DFT results

DFT (r2SCAN) gives Zr2CN [P4/mmm] (+3% biaxial strain in the (100) plane) a volume of 13.1 A^3/atom.
DFT (PBEsol) gives cubic Ni₃Pd [Fm3̄m, No. 225] (under 6 GPa) a volume of 11.4 A^3/atom.
DFT (r2SCAN) predicts that tetragonal V₂GdLaO₆ [P4/mmm, No. 123] (under 4 GPa) (remark: not the ground state; doubtful) has a magnetization M of 1.09 μB per atom.
PET-MAD-S 1.6 (machine-learned potential) predicts that trigonal AlGaB₂N₄ [P3m1, No. 156] (-3% equibiaxial strain in (0001)) has an E_strained − E_unstrained of 30.53 meV/atom and a half-trace of the in-plane stress tensor (compression negative) of -20.59 GPa.